Computed values

With RPBE, we obtain for Cl diffusion along the Σ5(310)[001] symmetric tilt GB in bcc Mo (remark: the same calculation in r2SCAN missed its lab check) an activation energy Q for diffusion parallel to [001], incl. any defect formation of 1.07 eV, an activation energy Q for diffusion parallel to [13̄0], incl. any defect formation of 1.07 eV, a minimum activation energy over directions, referenced to bulk diffusion of -1.92 eV and a segregation-corrected activation energy difference, Qgb + E_seg − Q_bulk (easiest direction) of -3.47 eV.
With RPBE, we obtain for Rh self-diffusion along the Σ5 (001) twist grain boundary in fcc Rh (remark: the same calculation in r2SCAN missed its lab check) an activation energy Q for diffusion parallel to [310], incl. any defect formation of 1.51 eV and an activation energy Q for diffusion parallel to [1̄30], incl. any defect formation of 1.52 eV.
Calculations on Cu self-diffusion along the Σ11 (113)[1-10] symmetric tilt grain boundary in fcc Cu with PBEsol (remark: the same calculation in r2SCAN missed its lab check) yield an activation energy Q for diffusion parallel to [11̄0], incl. any defect formation of 1.37 eV, an activation energy Q for diffusion parallel to [332̄], incl. any defect formation of 1.84 eV and a minimum activation energy over directions, referenced to bulk diffusion of -0.70 eV.